Calculated properties

Q: What does ensemble Monte Carlo (on r2SCAN's valleys corrected by HSE06) give for AgCdAlTe3 (C2221) (bands: hse06, direction: fastest, kelvin: 300, field: 20, length: 50)?
A: The average electron velocity over the first 50 nm at 20 kV/cm is 1.34 10⁷ cm/s and the longitudinal electron mobility (∥ E, Monte Carlo) is 1300 cm2/V·s.